## S1 Sb2 Te2 [R3m]
r2SCAN+rVV10 results
cell volume per atom: 29.7 A^3/atom